DFT results

the aqueous reaction of NH3 with SiF3–NHSiH3 (a molecular model of silicon nitride) to cleave the Si–N linkage (with 3 extra explicit water molecules and 1 M etchant, via an associative route) was studied in LC-ωPBE-D3(BJ)/SMD//B3LYP-D4 (remark: this method missed its lab check), where its TS4 Gibbs energy ΔG referenced to the separate reactants at 25 °C (Si–N bond rupture) equals -6.5 kJ mol⁻¹ and its G(product complex) − G(separated reactants) at 25 °C equals -34.1 kJ mol⁻¹.